When Na3AsSe4 (#217) is calculated with r2SCAN+rVV10, the 4s orbital population per As atom (occupied states) is 1.5, the occupied As 4s band centre relative to the VBM is -12.37 eV, the 4p orbital population per As atom (occupied states) is 2.9, the 4p orbital population per Se atom (occupied states) is 4.7 and the occupied Se 4p band centre relative to the VBM is -1.93 eV.